Simulation summary

When ethylcyclopentadiene dehydrogenation (EtCpH* → EtCp* + H*) on Ru(10-11) (EtCpH: 1-ethylcyclopentadiene) is calculated with rev-vdW-DF2 (remark: this method missed its lab check), the activation barrier from the adsorbed reactant is 0.25 eV and the energy of the transition state relative to the gas-phase reactant is -2.63 eV.

When *CH₂C(C)O → *CHC(C)O + *H over Mo(110) is calculated with rev-vdW-DF2 (remark: this method missed its lab check), the activation barrier from the adsorbed reactant is 1.00 eV.